| Formula | Space group | Functional | Result |
|---|---|---|---|
| CrRu₂Pb | R3̄m, No. 166 | r2SCAN | formation energy from the elements 0.2 eV atom⁻¹ |
| CdZn2Te3 | Cm | DSH | computed E_gap 2.4 eV |